[GGA-PBEsol] magnesium metagermanate (No. 12), (100) slab, d_slab = 6.2 Å: surface formation energy = 0.3 J/m²